We ran GGA-PBEsol on Al1 As2 Ga1 In2 P2 in Pmm2, No. 25 ((1,1) superlattice) and found that its volume is 24.0 Å3/atom.
We ran HSE06 hybrid DFT on a sheet of Zn2PBr (two layers, turned 180°, Br over Zn) and found that its computed lowest direct bandgap is 0.944 eV.